Computed values

TaWCr2 (space group Fm-3m, No. 225), Cr-site Fe (FeCr), 1 of 16 replaced by r2SCAN meta-GGA => near-Fermi-level density of states (DOS, window half-width ≈ 0.4 eV) 0.578 states/eV per atom
PdAu4In2 (space group Cmmm), neutral Pd-on-In antisite, 28-atom cell, from the pure elements by HSE06 hybrid DFT (remark: doubtful: it includes the strain energy of another functional's geometry) => defect formation enthalpy ΔH_f 0.6 eV
Ag2Cd4Tl2S7Cl (space group Cm, No. 8), long dopant–dopant distance by MACE-MPA-0 (machine-learned potential) => pair association energy (negative favors association) 0.006 eV
AgCu7 (space group Fmmm, No. 69), Cu-site Co (CoCu) (site 2 of 3), 1 of 28 replaced by r2SCAN meta-GGA => a-axis length 5.195 Å, length of lattice vector b 7.223 Å, c 10.42 Å, average bond length at the dopant site (12 nearest neighbors) 2.568 Å, relative variation of the volume per atom 0.105 %
RuNi4 (space group Immm, No. 71), (010) face, t_film = 3.5 Å by DFT (PBEsol) => near-Fermi-level density of states (DOS, window half-width ≈ 0.2 eV) 1.828 states/eV per atom, spin polarisation in the vicinity of the Fermi level -30.45 %, maximum atom-resolved spin moment 0.530 Bohr magnetons
Ba3RhC3N3 (space group P63/m), (0001) surface, 5.7 Å film by HSE06 hybrid DFT => valence band maximum below the vacuum level 1.9 eV
Sn3Ge2Si (space group Cm, No. 8), (010) face, 8.6 Å film with H-terminated surfaces by r2SCAN meta-GGA => computed bandgap energy 1.2 eV
ScPd14Ag (space group P4/mmm, No. 123), neutral vacant Pd site (VPd) (site 4 of 5), 32-atom simulation cell by r2SCAN meta-GGA => near-Fermi-level density of states (DOS, window half-width ≈ 0.4 eV) 1.132 states/eV per atom
alpha-cristobalite silicon dioxide by TASK => computed largest E_g near the Fermi energy 8.746 eV, computed E_LUMO − E_HOMO 8.746 eV [experiment: SiO2 (amorphous, fused silica): band gap = 9.0 eV (298 K)]
GeSi3C (space group R-3m, No. 166), (11-20) face, t_film = 7.2 Å by HSE06 hybrid DFT => work function 4.9 eV
CoGa4Al (space group I4/mcm, No. 140), neutral vacant Ga site (VGa), 24-atom simulation cell by r2SCAN+rVV10 => near-Fermi-level density of states (DOS, window half-width ≈ 0.4 eV) 0.363 states/eV per atom
TaFe2Al (space group P4/mmm, No. 123), neutral vacant Fe site (VFe), 32-atom simulation cell by r2SCAN meta-GGA => computed E_LUMO − E_HOMO 0.000 eV
Ni4Co3In3 (space group P2/m) by HSE06 hybrid DFT => average volume per atom 16 Å^3/atom
CoNiGe (space group P-62m, No. 189), (10-10) face, t_film = 17.1 Å by HSE06 hybrid DFT => near-Fermi-level density of states (DOS, window half-width ≈ 0.2 eV) 0.231 states/eV per atom, spin polarisation in the vicinity of the Fermi level 5.50 %, maximum atom-resolved spin moment 1.878 Bohr magnetons
In2PAs (space group Pmc2_1, No. 26) by HSE06 hybrid DFT => effective mass of electrons 0.06 mₑ
cobalt monosilicide (space group Pnma, No. 62), (100) face, t_film = 10.6 Å by MACE-MPA-0 (machine-learned potential) => specific surface energy 2.4 J m⁻²
SrCu3Si2 (space group P63/mmc), (10-10) surface, 10.4 Å film by DFT (PBEsol) => computed bandgap energy 0.0 eV
B2 TiRu, Ti-site La (LaTi), La doping level: 25% by r2SCAN meta-GGA => near-Fermi-level density of states (DOS, window half-width ≈ 0.4 eV) 0.484 states/eV per atom
HfGa2-type TiAl2, Al-site Hg (HgAl) (next to 6 Al and 6 Ti), 1 of 16 replaced by r2SCAN+SOC (remark: doubtful: it includes the strain energy of another functional's geometry) => substitution energy 0.7 eV
FeCo6Ga3 (space group P2_1/m, No. 11), (010) face, t_film = 6.0 Å by r2SCAN meta-GGA => work function 4.7 eV
FeMo3B4 (space group Pm, No. 6) by DFT (PBEsol) => near-Fermi-level density of states (DOS, window half-width ≈ 0.4 eV) 0.633 states/eV per atom, spin polarisation in the vicinity of the Fermi level -9.78 %, maximum atom-resolved spin moment 1.391 Bohr magnetons
Mg2IrAl3 (space group R-3m, No. 166), neutral vacant Ir site (VIr), 24-atom simulation cell, with respect to the elemental phases by HSE06 hybrid DFT (remark: doubtful: it includes the strain energy of another functional's geometry) => defect formation enthalpy ΔH_f 2.7 eV
Sc5IrZn4 (space group P4/mmm, No. 123), (110) face, t_film = 9.3 Å by MACE-MPA-0 (machine-learned potential) => specific surface energy 1.3 J m⁻²
NpOSe (space group P4/nmm), As substituting for Se, 1 in 8 by PET-OMat-S (machine-learned potential) => substitution energy 1.6 eV
CoPt2 (space group P-62m, No. 189) by PBEsol+DMFT => computed bandgap energy 0.0 eV
Ti2WMoC4 (space group R3m, No. 160) by PET-OMat-S (machine-learned potential) => lowest zone-center optical phonon frequency (negative if imaginary) 49.43 1/cm
NdSF (space group P4/nmm, No. 129), (001) face, t_film = 6.8 Å by DFT (PBEsol) => computed bandgap energy 0.3 eV [experiment: bulk NdSF (tetragonal, PbFCl type, P4/nmm): optical gap = 2.6 eV (diffuse reflectance)]
Hf3Zr3GaBi2 (space group P-62m, No. 189) by MACE-MPA-0 (machine-learned potential) => formation energy -0.4 eV per atom
Ta4GeS7 (space group R3m, No. 160), long dopant–dopant distance by HSE06 hybrid DFT => near-Fermi-level density of states (DOS, window half-width ≈ 0.4 eV) 0.343 states/eV per atom
Ru5Ni2 (space group R-3m, No. 166), (10-11) face, t_film = 11.4 Å by r2SCAN+SOC (remark: doubtful: it includes the strain energy of another functional's geometry) => specific surface energy 2.7 J m⁻²
CdMn2Br6 (space group P-31m, No. 162), freestanding sheet, 1-layer by r2SCAN+rVV10 => computed bandgap energy 2.9 eV
AgCuAl2Se4 (space group I-42m, No. 121), (100) face, t_film = 11.2 Å by r2SCAN+D3(BJ) => valence band maximum below the vacuum level 5.7 eV